Computed values

r²SCAN+rVV10 predicts that the (3 3 1) facet of Pt-Zn-Ga compound Pt₂ZnGa [Fm3̄m, #225] has a work function of 4.84 eV.
DFT-r2SCAN gives Ga₂Si₂O₇ [C2/c, #15] a volume of 11.1 Å³ per atom.
DFT-HSE06 predicts that Ga₂BaSb₂O₇ [R32, #155] has a calculated least direct gap of 4.62 eV.
DFT-HSE06 gives the copper mercury aluminum telluride CuHg₂AlTe₄ [Pmn2₁, #31] a volume of 31.2 Å³ per atom.
DFT-r2SCAN predicts that the Y-Al compound YAl [Cmcm, #63] has a volume of 25.6 Å³ per atom.
DFT-r2SCAN gives the Pt-Zn-In compound Pt₆ZnIn [P4/mmm, #123] a formation energy of -0.39 eV per atom.
DFT-r2SCAN predicts that the calcium aluminum tin oxide Ca₂Al₂Sn₂O₉ [Pbcn, #60] has a formation energy of -2.79 eV per atom.
DFT-r2SCAN predicts that the Co-Ni compound Co₅Ni [C2/m, #12] has a bulk modulus of 215 GPa.
DFT-PBEsol predicts that Nb₂BN [Cmcm, #63] has a shear modulus of 191 GPa and a Young's modulus of 474 GPa.
DFT-r2SCAN gives Er2O2Te [C2/c] a volume of 18.8 Å³ per atom.
r²SCAN+rVV10 gives the (111) surface of B2 ScAl [Pm-3m] a surface energy of 1.73 J/m².
r²SCAN+rVV10 gives the (0 0 1) facet of bismuth indium oxide BiInO₂ [P2₁/m, #11] (remark: perhaps lowered by a distortion) a surface energy of 0.80 J/m².
DFT-PBEsol gives the Sr-Hg compound Sr₅Hg₂ [C2/c, #15] a density of 4.89 g/cm³, an energy above competing phases of 13 meV/atom and a states at Fermi level of 1.37 per eV per atom.
DFT-r2SCAN predicts that the calcium nickel iridium iodide Ca₂NiIrI [P6̄m2, #187] has a volume of 24.9 Å³ per atom.
r²SCAN, for the best-conducting or the mean polarisation predicts that the iron cobalt silicide FeCoSi [Pnma, #62] (remark: above a zero of ε1 at 2.13 eV that is too damped to count) has an energy of the lowest plasmon for the best-conducting or the mean polarisation of 21.29 eV.
r²SCAN+rVV10 gives BiAs₂Te₃ [P3̄m1, #164] a density of 7.03 g/cm³, an energy above competing phases of 63 meV/atom, a cohesive energy of 2.75 eV/atom and a states at Fermi level of 0.05 per eV per atom.